Calculated properties

an O vacancy with added F near the interface of amorphous Al2O3 on β-Ga2O3(-201), 1.1 Å into the β-Ga2O3 from interface 1 by HSE (remark: one site in one model; not checked against measurements) → binding energy (positive if bound) relative to interstitial F 4.5 Å into the β-Ga2O3 (Fermi level at the VBM of β-Ga2O3) 4.99 eV